Q: What does r²SCAN+D3(BJ)-ATM give for a neutral H interstitial in AuAg14Zn in Amm2 (32-atom cell, from the pure elements)?
A: The E_f is 0.71 eV.

Q: What does r2SCAN meta-GGA give for a neutral P antisite on the Al site in Ga3AlP2Sb2 in P3m1 (32-atom supercell, elemental reference states)?
A: The E_f is 2.10 eV.

Task: estimate the r2SCAN meta-GGA result for a neutral Ga antisite on the Cu site (site 1 of 2) in ZrCu6Ga6 in C2/m (26-atom supercell, elemental reference states).
Answer: E_f 0.64 eV

Q: What does DFT-LDA give for a neutral C vacancy defect (next to 3 Mo and 3 W) in W3MoC4 in P-6m2 (32-atom supercell, elemental reference states) (remark: doubtful: it includes the strain energy of another functional's geometry)?
A: The E_f is 2.79 eV.

Task: estimate the SCAN result for a neutral Co vacancy in HfCo2 in Fd-3m (24-atom cell, Hf-rich) (remark: doubtful: it includes the strain energy of another functional's geometry).
Answer: E_f 0.20 eV

Task: estimate the GGA-PBEsol result for neutral interstitial O in Ti6TaAlC4 in P-6m2 (48-atom supercell, elemental reference states).
Answer: E_f -5.13 eV

Q: What does vdW-DF3-opt1 give for a neutral Pd-on-Ti antisite in Ti4PdS8 in I-4m2 (26-atom cell, from the pure elements)?
A: The E_f is 3.48 eV.

Task: estimate the HSE06 hybrid DFT result for a neutral Ge vacancy in Ca3AuIn3Ge2 in P31m (27-atom cell, from the pure elements) (remark: doubtful: it includes the strain energy of another functional's geometry).
Answer: E_f 1.22 eV

Task: estimate the MACE-MPA-0 (machine-learned potential) result for a neutral Ti vacancy defect in Ti2MoAu in Fm-3m (32-atom supercell, elemental reference states).
Answer: E_f 2.60 eV

Task: estimate the r²SCAN+D3(BJ) result for the neutral Sn self-interstitial in berndtite (tin disulfide) in P-3m1 (supercell size: 27 atoms, chemical potential limit: S-rich).
Answer: E_f 3.48 eV

Q: What does GGA-PBEsol give for a neutral Co vacancy (site 2 of 3) in Co3Ni4Al7 in Pm (28-atom cell, from the pure elements)?
A: The E_f is 1.08 eV.

Task: estimate the HSE06 hybrid DFT result for a neutral Si antisite on the Ge site (site 2 of 2) in Si4CGe3 in Pmm2 (32-atom supercell, elemental reference states) (remark: doubtful: it includes the strain energy of another functional's geometry).
Answer: E_f -0.04 eV

Q: What does vdW-DF3-opt2 give for a neutral Bi vacancy defect (site 2 of 2) in bismuth selenide in P-1 (supercell size: 30 atoms, chemical potential limit: Bi-rich) (remark: doubtful: it includes the strain energy of another functional's geometry)?
A: The E_f is 3.81 eV.

Task: estimate the HSE06 hybrid DFT result for neutral interstitial N in MoIr6Rh in P-6m2 (24-atom supercell, elemental reference states) (remark: doubtful: it includes the strain energy of another functional's geometry).
Answer: E_f 2.24 eV

Task: estimate the r2SCAN meta-GGA result for a neutral P vacancy (site 4 of 6) in Ga7AlP8 in Pm (32-atom cell, from the pure elements).
Answer: E_f 4.08 eV

Task: estimate the r2SCAN meta-GGA result for a neutral Sc vacancy defect (site 1 of 2) in Sc3GaAl2N6 in P-3m1 (48-atom supercell, elemental reference states).
Answer: E_f 9.25 eV